First-principles data

orthorhombic Ca2Ge(011) on B3 AlSb(110); r2SCAN+rVV10; interface separation energy 1.49 J m⁻²; shortest nearest-neighbor distance across the interface 2.55 Å; interface dipole potential step ΔV -2.16 eV
monoclinic XeF4(100) on zinc-blende BN(110); r2SCAN+rVV10; interface separation energy 1.60 J m⁻²; shortest nearest-neighbor distance across the interface 1.33 Å; interface dipole potential step ΔV 1.49 eV
orthorhombic V2MoO8(010) on rhombohedral MoS2(0001); r2SCAN+rVV10; interface separation energy 0.27 J m⁻²; shortest nearest-neighbor distance across the interface 2.96 Å; interface dipole potential step ΔV 1.12 eV
P-3m1 Ta2C(10-10) on P21/c BaO2H2(001); r2SCAN+rVV10 (remark: this method failed a lab check: work of separation); interface separation energy 1.81 J m⁻²
tetragonal AgYTe2(001) on monoclinic ScTaO4(010); r2SCAN+rVV10; interface separation energy 0.80 J m⁻²; shortest nearest-neighbor distance across the interface 2.34 Å; interface dipole potential step ΔV 0.53 eV
cubic TaN(100) on tetragonal Ca4As2O(001); r2SCAN+rVV10 (remark: this method failed a lab check: work of separation); interface separation energy 1.39 J m⁻²
Pnma Sr2Ge(001) on C2/m As2Te3(100); r2SCAN+rVV10; interface separation energy 0.99 J m⁻²; shortest nearest-neighbor distance across the interface 2.80 Å; interface dipole potential step ΔV -1.72 eV
cubic SrF2(111) on orthorhombic KO(111); r2SCAN+rVV10; interface separation energy 0.18 J m⁻²; shortest nearest-neighbor distance across the interface 2.64 Å; interface dipole potential step ΔV 0.59 eV
face-centered cubic Au(111) on β-Ta2N(0001); r2SCAN+rVV10; interface separation energy 4.72 J m⁻²; shortest nearest-neighbor distance across the interface 2.79 Å; Φ(Au) − Φ(Ta2N) 0.18 eV
tetragonal Cr5B3(001) on monoclinic AlGa3N4(010) [wurtzite (11-20)]; r2SCAN+rVV10 (remark: this method failed a lab check: work of separation); interface separation energy 3.98 J m⁻²
trigonal CaMg2As2(0001) on B2 TlCl(110); r2SCAN+rVV10; interface separation energy 0.70 J m⁻²; shortest nearest-neighbor distance across the interface 2.46 Å; interface dipole potential step ΔV 0.06 eV
hexagonal V2AlC(0001) on CsCl-type VTc(111); r2SCAN+rVV10; interface separation energy 5.03 J m⁻²; shortest nearest-neighbor distance across the interface 2.26 Å; Φ(V2AlC) − Φ(VTc) 0.81 eV
Sn(100) on ZrO2(111) (baddeleyite structure); r2SCAN+rVV10 (remark: this method failed a lab check: a work of adhesion's change between two substrates); work of interfacial separation per unit area 0.47 J m⁻²; metal–substrate work of adhesion Wa (not exceeding 2σ_metal) 0.47 J m⁻²; equilibrium contact angle 102 °
monoclinic ZnSiO3(100) on rhombohedral MgB9N(0001); r2SCAN+rVV10; interface separation energy 1.47 J m⁻²; shortest nearest-neighbor distance across the interface 1.43 Å; interface dipole potential step ΔV -0.29 eV
hexagonal CdS(0001)B on cubic InAs(111)A; r2SCAN+rVV10; interface separation energy 1.70 J m⁻²; shortest nearest-neighbor distance across the interface 2.54 Å; interface dipole potential step ΔV 0.44 eV
Li(110) on TaB(101) (CrB structure); r2SCAN+rVV10; work of interfacial separation per unit area 2.26 J m⁻²; metal–substrate work of adhesion Wa (not exceeding 2σ_metal) 1.10 J m⁻²; equilibrium contact angle 0 °; vertical distance across the interface 1.64 Å